Simulation summary

When Ba4CuGaSi2 (Amm2) is calculated with r2SCAN+rVV10, the crystallographic density Dx is 4.83 g cm⁻³, the decomposition energy ΔEd (compound minus competing phases) is 58 meV atom⁻¹, the cohesion energy is 3.61 eV atom⁻¹ and the Fermi-level density of states is 0.41 per eV per atom.
We ran VASP (PBEsol with hybrid band edges) on ZnTe grown at 900 °C and anion share 0.6 with P and S doping concentrations of 10^17 and 10^17.5 cm⁻³ (remark: in holes, at the solubility limit) and found that its log10 of the doping limit per cubic centimeter is 18.84.
When rhombohedral AsB (R3m) is calculated with DD-r2SCANH with spin-orbit coupling, the lowest direct band-to-band transition energy minus band gap in DD-r2SCANH is 1.42 eV.
When monoclinic FeNi2Te2 (P21/m) is calculated with r²SCAN, the heat of formation is -0.1 eV atom⁻¹.